r²SCAN gives a neutral Ti vacancy (site 2 of 2) in Ti3VO8 in Immm (36-atom cell, from the pure elements) (remark: doubtful: it includes the strain energy of another functional's geometry) a formation enthalpy of 10.39 eV.
MS-PBEl gives a neutral arsenic antisite on the niobium site (AsNb) in AsNbO4 in Pc (vs. pure elements, 24 atoms/cell) (remark: doubtful: it includes the strain energy of another functional's geometry) a formation enthalpy of 6.27 eV.